{"compound": "gas-phase dissociative electron attachment e⁻ + TaEtCl3 → TaEtCl2⁻ + Cl", "method": "CCSD(T)//ωB97X-D3(BJ)", "remark": "not checked against measurements; a ground state's spin is unsure", "0 K thermochemical threshold energy [eV]": 3.44}
{"compound": "gas-phase dissociative ionization e⁻ + Zr(vinyl)(NMe2)3 → Zr(vinyl)(NMe2)2 + NMe2⁺ (rearranged) + 2 e⁻", "method": "PBE0-D3(BJ)//ωB97X-D3(BJ)", "remark": "not checked against measurements", "0 K thermochemical threshold energy [eV]": 9.52}
{"compound": "gas-phase dissociative ionization e⁻ + MnCp(CO)(CNMe) → MnCp(CNMe) + CO⁺ + 2 e⁻", "system": "CNMe: methyl isocyanide", "method": "B2GP-PLYP-D3(BJ)//ωB97X-D3(BJ)", "remark": "not checked against measurements; a ground state's spin is unsure; spin-contaminated", "0 K thermochemical threshold energy [eV]": 14.92}
{"compound": "gas-phase ion-pair formation e⁻ + Zr(tBu)(OMe)3 → Zr(tBu)(OMe)2⁺ + OCH3⁻ + e⁻", "method": "B2GP-PLYP-D3(BJ)//ωB97X-D3(BJ)", "remark": "not checked against measurements", "0 K thermochemical threshold energy [eV]": 9.00}
{"compound": "gas-phase dissociative electron attachment e⁻ + Se(NH2)(OtBu) → Se(OtBu) + NH2⁻", "method": "ωB97M-V//ωB97X-D3(BJ)", "remark": "not checked against measurements", "0 K thermochemical threshold energy [eV]": 1.87}
{"compound": "the gas-phase ion-pair formation e⁻ + Sc(OH)(OEt)2 → Sc(OH)(OEt)⁺ + OEt⁻ + e⁻", "method": "r2SCAN-D4//ωB97X-D3(BJ)", "remark": "not checked against measurements", "0 K thermochemical threshold energy [eV]": 8.86}
{"compound": "the gas-phase ion-pair formation e⁻ + Y(OH)(OiPr)2 → Y(OH)(OiPr)⁺ + OiPr⁻ + e⁻", "method": "r2SCAN-D4//ωB97X-D3(BJ)", "remark": "not checked against measurements", "0 K thermochemical threshold energy [eV]": 8.35}
{"compound": "gas-phase dissociative ionization e⁻ + Ti(NH2)2(NMe2) → Ti(NH2)2 + NMe2⁺ (rearranged) + 2 e⁻", "method": "r2SCAN-D4//ωB97X-D3(BJ)", "remark": "not checked against measurements", "0 K thermochemical threshold energy [eV]": 9.50}
{"compound": "dissociative electron ionisation of an isolated WCl5(OH) molecule giving neutral WCl4(OH), Cl⁺ and 2 outgoing electrons", "method": "CCSD(T)//ωB97X-D3(BJ)", "remark": "not checked against measurements; some of this molecule's thresholds have a large triples correction", "0 K thermochemical threshold energy [eV]": 14.97}
{"compound": "gas-phase dissociative electron attachment e⁻ + Zr(NMe2)3(O2CH) → Zr(NMe2)2(O2CH)⁻ + NMe2", "method": "PBE0-D3(BJ)//ωB97X-D3(BJ)", "remark": "not checked against measurements", "0 K thermochemical threshold energy [eV]": 3.51}
{"compound": "gas-phase dissociative electron attachment e⁻ + Nb(O)HEt2 → Nb(O)Et2⁻ (rearranged) + H", "method": "r2SCAN-D4//ωB97X-D3(BJ)", "remark": "not checked against measurements; a ground state's spin is unsure", "0 K thermochemical threshold energy [eV]": 2.44}
{"compound": "the gas-phase dissociative ionization e⁻ + NMe3 → NMe2⁺ (rearranged) + CH3 + 2 e⁻", "system": "parent molecule: trimethylamine", "method": "PBE0-D3(BJ)//ωB97X-D3(BJ)", "0 K thermochemical threshold energy [eV]": 9.05}
{"compound": "gas-phase ion-pair formation e⁻ + TeMe(OtBu) → TeMe⁻ + OtBu⁺ (rearranged) + e⁻", "method": "PBE0-D3(BJ)//ωB97X-D3(BJ)", "remark": "not checked against measurements", "0 K thermochemical threshold energy [eV]": 6.39}
{"compound": "the gas-phase dissociative ionization e⁻ + SnMe3(NiPr2) → SnMe3⁺ + NiPr2 + 2 e⁻", "method": "r2SCAN-D4//ωB97X-D3(BJ)", "remark": "not checked against measurements", "0 K thermochemical threshold energy [eV]": 8.74}
{"compound": "the gas-phase ion-pair formation e⁻ + MnEt(CO)5 → MnEt(CO)4⁻ (rearranged) + CO⁺ + e⁻", "method": "B2GP-PLYP-D3(BJ)//ωB97X-D3(BJ)", "remark": "not checked against measurements", "0 K thermochemical threshold energy [eV]": 13.13}
{"compound": "gas-phase ion-pair formation e⁻ + Hf(NMe2)(OH)2 → Hf(OH)2⁻ + NMe2⁺ (rearranged) + e⁻", "method": "PBE0-D3(BJ)//ωB97X-D3(BJ)", "remark": "not checked against measurements", "0 K thermochemical threshold energy [eV]": 9.48}
{"compound": "gas-phase dissociative electron attachment e⁻ + MgCp(SiMe3) → MgCp + SiMe3⁻", "method": "ωB97M-V//ωB97X-D3(BJ)", "remark": "not checked against measurements", "0 K thermochemical threshold energy [eV]": 1.67}
{"compound": "gas-phase dissociative electron attachment e⁻ + Ge(hmds)(OH) → Ge(OH) + hmds⁻", "system": "hmds: bis(trimethylsilyl)amido", "method": "B2GP-PLYP-D3(BJ)//ωB97X-D3(BJ)", "remark": "not checked against measurements", "0 K thermochemical threshold energy [eV]": 1.45}
{"compound": "the gas-phase dissociative ionization e⁻ + TeH(NiPr2) → Te(NiPr2) + H⁺ + 2 e⁻", "method": "ωB97M-V//ωB97X-D3(BJ)", "remark": "not checked against measurements", "0 K thermochemical threshold energy [eV]": 15.89}
{"compound": "gas-phase ion-pair formation e⁻ + CoEt(CO)4 → Co(CO)4⁻ + C2H5⁺ + e⁻", "method": "B2GP-PLYP-D3(BJ)//ωB97X-D3(BJ)", "remark": "not checked against measurements; the double hybrid and the other functionals disagree", "0 K thermochemical threshold energy [eV]": 4.64}
{"compound": "gas-phase dissociative electron attachment e⁻ + TeH(NEt2) → TeH + NEt2⁻", "method": "ωB97M-V//ωB97X-D3(BJ)", "remark": "not checked against measurements", "0 K thermochemical threshold energy [eV]": 0.92}
{"compound": "the gas-phase dissociative ionization e⁻ + SnF4(NH3) → SnF3(NH3)⁺ + F + 2 e⁻", "method": "CCSD(T)//ωB97X-D3(BJ)", "remark": "not checked against measurements", "0 K thermochemical threshold energy [eV]": 12.60}
{"compound": "gas-phase dissociative electron attachment e⁻ + S(NHMe)(NEtMe) → S(NEtMe) + NHMe⁻", "method": "PBE0-D3(BJ)//ωB97X-D3(BJ)", "remark": "not checked against measurements", "0 K thermochemical threshold energy [eV]": 1.89}
{"compound": "gas-phase dissociative electron attachment e⁻ + LaH(OEt)2 → LaH(OEt) + OEt⁻", "method": "ωB97M-V//ωB97X-D3(BJ)", "remark": "not checked against measurements", "0 K thermochemical threshold energy [eV]": 3.27}